- C substituting for O close to the interface between amorphous Al2O3 and bixbyite In2O3(001), 2.5 Å away from interface 1, within the bixbyite In2O3: r2SCAN meta-GGA (remark: one site in one model; includes a wider rearrangement of the stack; the same calculation in HSE06 missed its lab check) ε(+4/+2) above EV of bixbyite In2O3 1.50 eV
- amorphous phase of InGaZnO4 (3 K/ps quench), O atom (bonded to 1 In, 1 Ga and 1 Zn; 3.19 Å from the defect) at an O vacancy with one H 2.9 Å away (charge -1; as H on metal; the missing O was bonded to 3 In; the metals nearest to the vacant site are In at 1.9 Å, In at 1.9 Å, In at 2.0 Å, Zn at 2.9 Å and Ga at 3.5 Å): r2SCAN meta-GGA (remark: not checked against measurements; a learned potential made the glass; metals trap two of the electrons, and in HSE06 such forms are almost never as stable as charge +1; includes a lasting rearrangement of the glass; without the cell's charged background, about 0.2 eV higher per unit of positive charge; with the core hole its sign may differ) initial-state contribution to the O 1s binding energy shift from the average over O atoms in the defect-free film -0.27 eV, initial-state chemical shift of the O 1s XPS binding energy from the same atom's defect-free value 0.09 eV